Calculated properties

Li3 Lu1 P2 (space group P-3m1, No. 164)
functional: r2SCAN
cell volume per atom: 15.4 Å^3/atom

Bi2 Ca2 O5 (space group P-1, No. 2)
functional: r2SCAN+rVV10
cell volume per atom: 16.2 Å^3/atom